Calculated properties

initially clean Al(100) with 0.8 F atoms added per nm², recoil ejection of Al from the surface, single MD trajectory, 4.996 eV outward normal recoil of Al (8 Al-Al, 1 Al-F surface bonds, depth 1.16 Å below the top atom), cell area 1.27 nm², 0 K by r2SCAN molecular dynamics -> force on Al at 81.45 fs (positive back toward the surface) 0.88 eV/Å, force on Al at 102.83 fs (positive back toward the surface) 0.68 eV/Å, force on Al at 125.72 fs (positive back toward the surface) 0.33 eV/Å